Computed values

HfNb3Si4 in Pm
functional: PET-OMAD-S (machine-learned potential)
shear modulus (Hill average): 97.35 GPa
Young's modulus (Hill average): 244.2 GPa
Poisson's ratio (Hill average): 0.254
longitudinal speed of sound in a polycrystal: 6.224 km/s
transverse speed of sound in a polycrystal: 3.574 km/s
elastic Debye temperature: 473.9 K

ScH2F in P4/mmm
functional: PET-MAD-S 1.6 (machine-learned potential)
shear modulus (Hill average): 27.29 GPa
Young's modulus (Hill average): 70.66 GPa
elastic constant C11: 115.8 GPa
elastic constant C12: 3.97 GPa
elastic constant C13: 7.42 GPa
elastic constant C33: 297.3 GPa

HfTiVN3 in P3m1
functional: PET-OMAD-S (machine-learned potential)
shear modulus (Hill average): 140.3 GPa
Young's modulus (Hill average): 356.8 GPa
elastic constant C11: 427.1 GPa
elastic constant C12: 146.7 GPa
elastic constant C13: 201.5 GPa
elastic constant C33: 395.2 GPa

open-framework silicon (Si24)
functional: DFT (PBEsol)
shear modulus (Hill average): 46.47 GPa
Young's modulus (Hill average): 117.2 GPa
energy relative to the diamond structure: 93.40 meV/atom
Poisson's ratio (Hill average): 0.261
Vickers hardness (empirical estimate): 7.017 GPa
experimental value: Si (Fd-3m): shear modulus = 64.5 GPa; Si (cubic, Fd-3m): Poisson's ratio = 0.28, Knoop hardness = 1150 kgf/mm², or 11.28 GPa (298 K); Si (phase not stated): Young's modulus = 160 GPa (polycrystal, microscale structure)

Ba2ScBiO6 in P4/mmm
functional: DFT (PBE)
remark: doubtful
shear modulus (Hill average): 71.83 GPa
Young's modulus (Hill average): 178.1 GPa
Poisson's ratio (Hill average): 0.239
longitudinal speed of sound in a polycrystal: 5.593 km/s
transverse speed of sound in a polycrystal: 3.274 km/s
elastic Debye temperature: 433.7 K

Sc4InN5 in R-3m
functional: PET-OMAD-S (machine-learned potential)
shear modulus (Hill average): 129.4 GPa
Young's modulus (Hill average): 318.5 GPa
elastic constant C11: 395.7 GPa
elastic constant C12: 106.0 GPa
elastic constant C13: 97.73 GPa
elastic constant C33: 378.8 GPa

Fe3Pd2 in I4/mmm
functional: EAM (force field)
shear modulus (Hill average): 47.81 GPa
Young's modulus (Hill average): 131.3 GPa
Poisson's ratio (Hill average): 0.373
longitudinal speed of sound in a polycrystal: 4.883 km/s
transverse speed of sound in a polycrystal: 2.196 km/s
elastic Debye temperature: 315.7 K

ZrMoCN in P3m1
functional: MACE-MPA-0 (machine-learned potential)
shear modulus (Hill average): 99.86 GPa
Young's modulus (Hill average): 262.5 GPa
elastic constant C11: 350.5 GPa
elastic constant C12: 138.6 GPa
elastic constant C13: 169.3 GPa
elastic constant C33: 505.7 GPa

TiTaO4 in I-4m2
functional: MACE-MPA-0 (machine-learned potential)
shear modulus (Hill average): 20.39 GPa
Young's modulus (Hill average): 57.99 GPa
elastic constant C11: 208.9 GPa
elastic constant C12: 204.5 GPa
elastic constant C13: 87.14 GPa
elastic constant C33: 108.8 GPa

Fe3PtPd4Ni4 in Pmm2
functional: EAM (force field)
shear modulus (Hill average): 54.52 GPa
Young's modulus (Hill average): 147.8 GPa
Poisson's ratio (Hill average): 0.355
longitudinal speed of sound in a polycrystal: 4.665 km/s
transverse speed of sound in a polycrystal: 2.209 km/s
elastic Debye temperature: 317.4 K

CdZnSSe in R3m, on the lattice of HgZnSSe
functional: RPBE
shear modulus (Hill average): 18.01 GPa
Young's modulus (Hill average): 48.18 GPa
elastic constant C11: 80.69 GPa
elastic constant C12: 36.75 GPa
elastic constant C13: 30.80 GPa

Mo3Co in Cmmm
functional: SevenNet-l3i5 (machine-learned potential)
shear modulus (Hill average): 58.13 GPa
Young's modulus (Hill average): 162.1 GPa
Poisson's ratio (Hill average): 0.394
longitudinal speed of sound in a polycrystal: 5.826 km/s
transverse speed of sound in a polycrystal: 2.433 km/s
elastic Debye temperature: 334.8 K

Ca2VPtO6 in C2/m
functional: PET-OMat-S (machine-learned potential)
shear modulus (Hill average): 74.98 GPa
Young's modulus (Hill average): 193.2 GPa
Poisson's ratio (Hill average): 0.288
longitudinal speed of sound in a polycrystal: 6.419 km/s
transverse speed of sound in a polycrystal: 3.501 km/s
elastic Debye temperature: 515.6 K

B2 AlCo
functional: EAM (force field)
shear modulus (Hill average): 30.32 GPa
Young's modulus (Hill average): 84.47 GPa
elastic constant C11: 140.6 GPa
elastic constant C12: 126.8 GPa
elastic constant C44: 71.41 GPa
Poisson's ratio (Hill average): 0.393
experimental value: Young's modulus = 294 GPa (B2)

cubic Li3Bi in Fm-3m
functional: DFT (PBE)
shear modulus (Hill average): 21.22 GPa
Young's modulus (Hill average): 50.90 GPa
elastic constant C11: 38.76 GPa
elastic constant C12: 22.96 GPa
elastic constant C44: 40.06 GPa

GaAlNP in P3m1
functional: DFT (PBEsol)
remark: doubtful
shear modulus (Hill average): 56.97 GPa
Young's modulus (Hill average): 147.2 GPa
elastic constant C11: 191.5 GPa
elastic constant C12: 92.00 GPa
elastic constant C13: 62.50 GPa
elastic constant C33: 248.6 GPa